DFT results

| Formula | Space group | Case | Functional | Remark | Result |
|---|---|---|---|---|---|
| BiInO3 | R3c | - | HSE06 | - | formation energy per atom -1.38 eV/atom |
| RbHS(010) | P21/m | 20.2 Å thick film | HSE06 | - | IP 5.33 eV |
| Cu3Au-type Pt3Sn | - | germanium replacing platinum, 1 in every 24 substituted | r²SCAN+SOC | doubtful: it includes the strain energy of another functional's geometry | substitution energy E_sub 1.81 eV |
| SrHfO3 | R-3c | - | r²SCAN | - | unit-cell parameter a 5.801 Å; lattice constant c 14.10 Å |
| MgRuIrSn(110) | F-43m | 4.4 Å thick film | SG4 | - | DOS within ~0.2 eV of E_F 1.122 states/eV per atom |
| RbCaCl3(101) | P4/mbm | 4.4 Å thick film | TASK | doubtful | calculated electronic band gap 7.36 eV |
| LuBiO4 | C2/c | N substituting for O (3-fold site), 1 in 16 | LAK | doubtful: it includes the strain energy of another functional's geometry | substitution energy E_sub 4.78 eV |
| SrAg2Te2(001) | C2/c | 13.5 Å thick film | HISS | - | CBM depth below vacuum 3.21 eV |
| TiCuAl5 | R3m | - | r²SCAN | - | DOS within ~0.4 eV of E_F 0.547 states/eV per atom |
| Na6OTe2(10-10) | P-3m1 | 11.8 Å thick film | r²SCAN | - | surface formation energy 0.41 J m⁻² |
| Li2NbF6(10-10) | P-31m | 12.8 Å thick film | LDA | doubtful: it includes the strain energy of another functional's geometry | surface formation energy 0.51 J m⁻² |
| BaPdSi | P213 | germanium replacing silicon, 1 in every 8 substituted | rev-vdW-DF2 | - | DOS within ~0.4 eV of E_F 0.351 states/eV per atom |